DFT results

| Compound | Symmetry | System | Functional | Density of states within about 0.4 eV of the Fermi level [states/eV per atom] |
|---|---|---|---|---|
| tetragonal Ti2TaNbAl10Hg2 | No. 99 | pair in the middle configuration | optB88-vdW | 0.548 |
| alpha-HfSb2 | - | - | rev-vdW-DF2 | 0.292 |